First-principles data

* orthorhombic Sn₂Ta (Fddd), (010) surface plane, 7.3 Å thick film: HSE06 computed electronic band gap 0.00 eV
* AuAsO4 (I-4): r2SCAN+D3(BJ) computed electronic band gap 2.43 eV
* trigonal Mn₂CdBr₆ (P-31m): r2SCAN+rVV10 computed electronic band gap 2.75 eV
* hexagonal VNb₂TaN₄ (P-6m2), (11-20) surface plane, 4.3 Å thick film: r²SCAN computed electronic band gap 0.00 eV
* tetragonal triuranium silicide, (101) surface plane, 4.8 Å thick film: HSE03 computed electronic band gap 0.00 eV [measured: bulk U3Si (I4/mcm): band gap 0 eV (metallic, no gap)]
* tetragonal CoMoTa₂ (P4/mmm), (110) surface plane, 8.9 Å thick film: vdW-DF-C09 computed electronic band gap 0.00 eV
* IrGa2 (P-62m), (10-10) surface, 6.1 Å film: HSE06 computed electronic band gap 0.00 eV
* AgPd₂Ti₂, (100)-cut slab, ~15 Å thick, indexed on the ordered crystal's axes: HSE06 computed electronic band gap 0.00 eV
* rhombohedral TiSTe (R-3m), atomically thin sheet, 3-layer stack: r2SCAN+D3(BJ) computed electronic band gap 0.00 eV
* tetragonal TcCoSr₂O₆ (I4/m), (100) surface plane, 8.2 Å thick film: PBEsol (remark: not the ground state) computed electronic band gap 0.00 eV
* ZrNi2Si2 (I4/mmm), (100) surface, 5.6 Å film: HSE06 computed electronic band gap 0.00 eV
* tetragonal NbTi₂Sb (P4/mmm): PBEsol computed electronic band gap 0.00 eV